Simulation summary

We ran DFT-r2SCAN on the Al-O pair (Al on Ru's site and interstitial O) in Ru in P63/mmc (96-site supercell) and found that its d(Al–O) in the lowest-energy structure found is 1.72 Å.

When the product complex of the gas-phase protolysis Al(CH3CH(CH3)O)(CH3)2 + CH3SH → Al(CH3S)(CH3)2 + CH3CH(CH3)OH (multiplicity: singlet) is calculated with ωB97X-D3(BJ), the length of the Al–O bond that is cleaved in the reaction is 1.99 Å, the Al-O MBO (bond broken on reaction) is 0.47, the length of the H–S bond that is cleaved in the reaction is 2.57 Å, the H-S MBO (bond broken on reaction) is 0.07, the Al–S distance (bond formed in the reaction) is 2.24 Å and the Mayer bond order (MBO) of the Al–S bond created during the reaction is 1.01.